At the HSE level, Fe on Se's site in free-standing monolayer 2H-WSe2 (remark: a hybrid suits the metal reservoir poorly; not checked against measurements) shows a formation energy when neutral (from bcc Fe and solid Se) of 3.51 eV.